Computed values

* Sr2Mn2Si2C [No. 12]: r2SCAN (remark: metallic, and in good metals electrons carry most of the heat) K/μ 1.21, longitudinal acoustic velocity 5.56 km s⁻¹, transverse acoustic velocity 3.48 km s⁻¹, average sound velocity 3.84 km s⁻¹, Debye characteristic temperature 426 K, minimal lattice thermal conductivity (k_min) 0.97 W m-1 K-1
* MgRhF6 [No. 12]: r2SCAN+rVV10 me* 21.00 m_e